First-principles data

When the reaction C2H5O* + H2 → EtOH + H* at a full inhibitor layer of ethanol (bound by EtOH + OH* → C2H5O* + H2O; 3.4 per nm²) on amorphous SiO2 surface with an OH density of 4.1 nm⁻² (1.45 nm² cell, gas at 10 Pa) is calculated with transition-state theory on optB88-vdW//r2SCAN+rVV10 (remark: r2SCAN+rVV10 missed its lab check on layers' densities and losses; one patch of a glass that a learned potential made; the slab has a lower form), the Arrhenius activation energy of the gaseous product's desorption step, 250 °C is 0.48 eV and the log10 of the desorption rate constant of the gaseous product in s⁻¹ at 250 °C is 11.3.